Calculated properties

## Cd3Be2S5 in Cm, Se incorporated on the S sublattice (Se_{S}) (site 5 of 5), site fraction 1/15
HSE06@PBE results
calculated widest gap near the Fermi level: 2.321 eV
calculated gap between filled and empty levels: 2.321 eV